DFT results

At the r2SCAN level, the (201) surface of TaCoNi2 in Pmmn shows an E_vac − E_F of 4.6 eV.

At the r2SCAN level, the tetragonal Mn-Co-Al compound Mn₃Co₄Al (104) surface in I4/mmm, #139 shows an E_vac − E_F of 4.3 eV.

According to r2SCAN, the cubic Ag-Al compound AgAl₂ (331) surface in Fm3̄m, #225 has an E_vac − E_F of 4.4 eV.

At the r2SCAN level, a (101) slab of tetragonal silver copper selenide (AgCu₂Se₂) in P4̄2₁m, #113 shows an E_vac − E_F of 5.4 eV.

According to r2SCAN, a (0001) slab of trigonal vanadium cadmium carbide (V₆Cd₃C₄) in P3̄1m, #162 has an E_vac − E_F of 4.4 eV.

According to r2SCAN, the (10-12) surface of AlTaN2 in P63/mmc has an E_vac − E_F of 4.4 eV.

According to r2SCAN, the orthorhombic Gd-Al compound GdAl (140) surface in Pbcm, #57 has an E_vac − E_F of 3.4 eV.

According to r2SCAN, a (110) slab of tetragonal actinium cobalt silicide (AcCoSi₃) in I4mm, #107 (nonmagnetic calculation) has an E_vac − E_F of 3.7 eV.

At the r²SCAN+rVV10 level, a (211) slab of cubic rhenium arsenide (Re₃As₇) in Im3̄m, #229 shows an E_vac − E_F of 4.9 eV.

According to r2SCAN, the triclinic Co-Sn compound Co₂Sn₁₃ (010) surface in P1̄, #2 (nonmagnetic calculation) has an E_vac − E_F of 4.3 eV.

At the PBEsol level, a (112) slab of tetragonal magnesium scandium zirconium nitride (MgSc₂Zr₂N₅) in I4/mmm, #139 shows an E_vac − E_F of 2.6 eV.

According to r²SCAN+rVV10, the cubic Nb-Ru compound Nb₃Ru (110) surface in Fm3̄m, #225 has an E_vac − E_F of 4.5 eV.

At the r2SCAN level, the cubic Li-Pd-Sn compound Li₂PdSn (110) surface in F4̄3m, #216 shows an E_vac − E_F of 4.0 eV.

According to r2SCAN, the (0001) surface of Sc2Zr2Al4C7 in P-3m1 has an E_vac − E_F of 4.6 eV.

At the LDA level, a (101) slab of orthorhombic yttrium silicide (Y₅Si₄) in Pnma, #62 shows an E_vac − E_F of 3.6 eV.

At the r2SCAN level, the (10-2) surface of MnFeCo in P21/m shows an E_vac − E_F of 4.6 eV.

At the PBEsol level, the (10-12) surface of Ta4CN3 in P63/mmc shows an E_vac − E_F of 4.3 eV.

According to r2SCAN, the (100) surface of Fe5Al6 in Immm has an E_vac − E_F of 4.5 eV.

At the r2SCAN level, the (110) surface of MgMnGa2 in P4/mmm shows an E_vac − E_F of 4.0 eV.

At the r2SCAN level, a (112̄2) slab of hexagonal lanthanum yttrium germanide (La₃Y₂Ge₃) in P6₃/mcm, #193 shows an E_vac − E_F of 3.1 eV.

According to r²SCAN+rVV10, a (001) slab of orthorhombic manganese tantalum sulfide (Mn₃Ta₈S₁₆) in Pmna, #53 has an E_vac − E_F of 4.1 eV.

According to r²SCAN+rVV10, the monoclinic Rh-Bi compound Rh₅Bi₈ (101) surface in C2/m, #12 has an E_vac − E_F of 4.3 eV.

According to r2SCAN, the orthorhombic La-Pd-Hg compound LaPd₅Hg₄ (010) surface in Cmmm, #65 has an E_vac − E_F of 4.2 eV.

At the r2SCAN level, the hexagonal Y-Zr compound YZr₂ (202̄1) surface in P6/mmm, #191 shows an E_vac − E_F of 3.0 eV.